Simulation summary

Q: What does DD-r2SCAN give for P on Al's site in wurtzite AlN in P63mc (net spin 0 μB at charge +2 and 1 μB at charge +1) (remark: one charge is never the lowest (negative U); from an extrapolated curve; such values missed their lab check)?
A: The reorganization energy in charge state +1, from the optimized geometry of charge state +2 is 1.49 eV and the mean number of phonons emitted (Huang–Rhys factor) on relaxing in charge state +1 from the charge +2 geometry is 23.

Task: estimate the ωB97M-V//r2SCAN+rVV10 result for hexafluoroacetylacetone (enol) adsorbed on hydroxylated monoclinic HfO2(-111), with 2.3 terminal OH, 2.3 bridging OH and 2.3 H2O per nm² (molecular adsorbate, areal density 0.76 nm⁻²) (remark: not checked against measurements; at best metastable, as a reacted form is lower in r2SCAN+rVV10; a bond of the surface opens).
Answer: adsorption energy, negative when adsorption is favourable -0.99 eV

Q: What does r2SCAN+rVV10 give for a gain peak (mostly the symmetric C-H stretch of CH3 bonded to N) in the infrared difference spectrum (after less before, reacting groups only, field normal to the surface, 20 cm-1 line width) of the step Si-H* + Mo(NtBu)2(NMe2)2 → Si-Mo(NtBu)2(NMe2)* + HNMe2 on Si(100)-(2×1) with the dangling bond of each dimer atom saturated by H (cell area 1.2 nm²) (remark: not checked against measurements; the product may have lower forms)?
A: The increase in infrared intensity per cell (equivalent single line of the same height) is 31 km/mol.

Task: estimate the HSE06 ΔSCF on r2SCAN+rVV10 geometries result for a C atom (in C5H5Mg; bonded to H, 2 C and Mg; one of 5 alike) of reacted MgCp2 (turned into C10H10ClMg (with Cl from the slab, on Cl and Si)) on (2×1)-reconstructed Si₀.₅Ge₀.₅(100) with each dimer atom capped by a single Cl (coverage 0.82 × 10¹⁴ cm⁻²) (remark: its lab check passed, but had no case like this; one random arrangement of the alloy; other products may be lower).
Answer: C 1s binding energy (referenced to the vacuum level of the adsorbate-free surface, calibrated to one measured line) 289.41 eV

Task: estimate the LDA result for HfO₂ in the polar orthorhombic (Pca2₁) phase with anion-site C (1.56%) and compensating vacancies on 1.56% of the O sites (Hf₃₂CO₆₂ cell at zero stress, coherent polarization reversal via the tetragonal structure) (remark: not checked against measurements).
Answer: polarization switching barrier 43.5 meV per formula unit, energy of the switched state referenced to the as-built state, dopants staying on the same sites 0.0 meV per formula unit and Ps = ΔP/2 along the c axis 50.5 μC/cm2

Q: What does r2SCAN+rVV10//rev-vdW-DF2 give for SiH₃CH₃* on Mo₃Si(110) (Si-terminated) with 7.4 Br per nm² pre-adsorbed (surface cell area 1.35 nm²) (remark: the same calculation in rev-vdW-DF2 missed its lab check on clean surfaces)?
A: The surface binding energy of the adsorbate, Eb (negative if bound) is -0.25 eV.

Q: What does r2SCAN molecular dynamics give for a primary S recoil in MoS₂ (2H polytype, bonded to 3 Mo, 150-atom supercell at 0 K, r2SCAN+rVV10 lattice, recoil along [0.7 0.3 -1 0.48], 31° off a bond direction, passing 0.8 Å from the S atom 4.4 Å ahead, single trajectory at 51.4 eV recoil)?
A: The potential energy increase ΔU with respect to the ideal lattice after 3.88 fs is 5.02 eV, the potential energy increase ΔU with respect to the ideal lattice after 5.25 fs is 9.90 eV, the potential energy increase ΔU with respect to the ideal lattice after 8.29 fs is 20.29 eV, the potential energy increase ΔU with respect to the ideal lattice after 11.81 fs is 18.33 eV, the potential energy increase ΔU with respect to the ideal lattice after 17.3 fs is 13.91 eV and the potential energy increase ΔU with respect to the ideal lattice after 26.81 fs is 22.49 eV.

Task: estimate the r2SCAN+rVV10 result for the band of the antisymmetric deformation of CH3 bonded to N (the lower in wavenumber of 2 such; 2 modes per cell) at the reacting site after the step SiMe3(NMe2) → SiMe3* + NMe2* on clean (110) surface of tungsten (cell area 1.1 nm²) (remark: not checked against measurements; the product may have lower forms).
Answer: absolute IR intensity A per cell (E-field perpendicular to the surface) 0.0 km/mol

Q: What does rev-vdW-DF2 give for MoI₄* + Si* → MoI₃* + SiI* over Mo(110) at an Si precoverage of 10.7 per nm² (surface cell area 1.12 nm²) (remark: this method missed its lab check on clean surfaces' barriers; an adsorbed state may be short-lived; a lower path, on which other bonds change too, may exist)?
A: The activation energy relative to the separately adsorbed reactants is 0.63 eV.

Task: estimate the HSE06 ΔSCF on r2SCAN geometries result for a Zn atom (neighbours O at 1.94, 1.99 and 2.01 Å; H at 1.68 Å; nearest metal Zn at 2.94 Å; 1.68 Å from the defect) at an O vacancy holding two H (charge +2; as one H on metal and a hydroxyl; the missing O was bonded to 2 In and 2 Zn; nearest metals Zn at 1.9 Å, In at 2.4 Å, Zn at 2.7 Å, In at 2.7 Å and Zn at 3.1 Å) in amorphous oxide of In and Zn in the atomic ratio 1:2 (remark: not checked against measurements; a learned potential made the glass; without the cell's charged background, about 0.2 eV higher per unit of positive charge).
Answer: Zn 2p core-level shift (CLS) from the mean Zn binding energy in the pristine film 0.44 eV

Task: estimate the r2SCAN+rVV10 result for a shorted thin-film capacitor of wurtzite-structured Al₀.₆₇Sc₀.₃₃N(0001) with Ti-terminated TiN(111) as top and bottom electrodes (8 cation planes thick, ordered alloy with zigzag chains of the rarer cation, rock-salt TiN strained to fit the film, abrupt single-domain model, with Pt in place of the metal of the electrode's first plane at its top interface, polarized toward the top interface, planes counted from the interface that the polarization points away from) (remark: not checked against measurements; the electrode is strained by up to 5.6%; an electrode reconstructed).
Answer: plane-resolved DOS at E = EF in cation plane no. 7 0.0037 per eV per cation and plane-resolved DOS at E = EF in cation plane no. 8 0.011 per eV per cation

Task: estimate the LAK on r2SCAN geometries result for a Ga atom (bonded to 5 O; 3.23 Å from the defect) at interstitial H (charge -1; as H on metal; nearest metals Ga at 1.7 Å, Zn at 1.7 Å, Ga at 3.0 Å, Ga at 3.1 Å and Ga at 3.2 Å) in amorphous Ga-Zn oxide (Ga:Zn = 5:1) (remark: such values missed their lab check; a learned potential made the glass; usually not the lowest form at this charge; includes a lasting rearrangement of the glass).
Answer: NQCC C_Q for Ga-71 -12.5 MHz

Task: estimate the r2SCAN molecular dynamics result for the recoil ejection of TiO4 from the surface of initially bare TiN(100), then modified (added O: 8.4 per nm²) (kick along the outward normal to the group TiO4 as a whole with ligands that it shared with its neighbours, which has 1 Ti-N and 4 O-Ti bonds to the surface and whose Ti lies 0.25 Å below the highest atom, 0.71 nm² cell at 0 K, one trajectory after a recoil of 29.64 eV).
Answer: sum of the sphere-projected local magnetic moments on the TiO₄ at 114.72 fs 1.26 μB

Task: estimate the rev-vdW-DF2 result for Co_3 on bare wz-ZnO(101̄0) (best structure from the search, no reaction with the substrate) (remark: the same calculation in r2SCAN+rVV10 missed its lab check; rests on an intact structure that is metastable against reacting with the surface; a cluster changed between flat and heaped in this method).
Answer: Eb/n relative to isolated adatoms (positive = attractive) 0.74 eV, energy to remove one atom from the cluster as an isolated adatom 1.17 eV, formation energy per atom relative to the bulk metal 1.85 eV and mean adsorption energy per atom relative to free atoms (positive = exothermic) 3.32 eV

Task: estimate the RPBE on rescaled r2SCAN geometries result for a free-standing 0.96 nm diameter [110] nanowire of RuSi in Pm-3m (24 atoms per repeat, as Ru12Si12) (remark: this method missed its lab check on elements' work functions).
Answer: work function 4.30 eV

Task: estimate the r2SCAN ΔSCF on r2SCAN+rVV10 geometries result for an F atom (bonded to Ta, and to Si of the surface; one of 2 alike) of intact adsorbed TaF5 on bare CoSi2(111), ending in a Si-Co-Si trilayer (coverage 0.91 per nm²) (remark: its lab check passed, but had no case like this; partly dissociated, with a bond stretched by over 18%).
Answer: F 1s BE (vs. EF, one-point calibration to experiment) 685.46 eV